Simulation summary

1. lithium tetrafluoroaluminate (space group No. 14): GGA-PBEsol density 3.09 g/cm³
2. niobium tetrachloride (space group No. 12): r²SCAN+rVV10 density 3.21 g/cm³, energy above competing phases -16 meV/atom, cohesive energy 4.02 eV/atom; vs measured: density = 3.2 g/cm³ (monoclinic, 298 K)
3. Sr4MgRe2O12 (space group R-3m): r²SCAN density 6.58 g/cm³, cohesive energy 5.72 eV/atom
4. Al1 Mg2 Zn3 (space group No. 194): r²SCAN density 4.53 g/cm³, energy above competing phases 5 meV/atom, cohesive energy 2.03 eV/atom, states at Fermi level 0.25 per eV per atom
5. As1 Co2 Sb1 (space group No. 187): r²SCAN density 8.69 g/cm³, energy above competing phases 112 meV/atom, cohesive energy 3.76 eV/atom, states at Fermi level 0.60 per eV per atom
6. Hf1 Rh3 (space group No. 221): r²SCAN density 13.47 g/cm³, energy above competing phases -94 meV/atom, cohesive energy 6.45 eV/atom, states at Fermi level 0.80 per eV per atom
7. K2 Li2 P4 Th3 (space group No. 164): r²SCAN+rVV10 density 5.15 g/cm³, energy above competing phases 37 meV/atom, cohesive energy 4.64 eV/atom, states at Fermi level 0.51 per eV per atom
8. Ca4 Hg1 Mg3 (space group No. 229): r²SCAN density 3.03 g/cm³, energy above competing phases 49 meV/atom, cohesive energy 1.93 eV/atom, states at Fermi level 0.74 per eV per atom
9. Ba1 Ca1 H6 Rh2 (space group No. 99): r²SCAN density 5.86 g/cm³, energy above competing phases 22 meV/atom, cohesive energy 3.50 eV/atom, states at Fermi level 0.14 per eV per atom
10. Br3 I4 Se1 Ta3 (space group No. 156): r²SCAN+rVV10 density 7.16 g/cm³, energy above competing phases -6 meV/atom, cohesive energy 4.27 eV/atom
11. Cd1 N1 Zr3 (space group No. 221): r²SCAN density 7.30 g/cm³, energy above competing phases 25 meV/atom, cohesive energy 5.48 eV/atom, states at Fermi level 0.52 per eV per atom
12. Rb2UZrO6 (space group Fm-3m): LDA density 6.82 g/cm³